r²SCAN gives ScRu2Al [P4/mmm] an elastic stiffness constant C11 of 281 GPa, an elastic stiffness constant C12 of 135 GPa, an elastic stiffness constant C13 of 133 GPa, an elastic stiffness constant C33 of 273 GPa, an elastic stiffness constant C44 of 86.8 GPa and an elastic stiffness constant C66 of 79.1 GPa.

r²SCAN predicts that Dy3CuGeS7 [P6_3, No. 173] has an E(VB) − E(VB−1) of 0.00 eV.